Simulation summary

compound	space group	functional	calculated VBM–CBM gap [eV]
Li2 Sn2 Sr1 Te4	R-3m, #166	DD-RSH-CAM with spin-orbit coupling	1.55
Cd29 In2 S8 Se24	P-42m, #111	r2SCAN+rVV10	1.03
Ba1 K1 O6 Sb1 Zr1	P4/nmm, #129	HSE06	5.01
bismuth diselenide	C2/m, #12	HSE06	1.26